Q: What does HSEsol give for RhPt2Zn in Cmmm?
A: The volume is 13.9 Å³ per atom.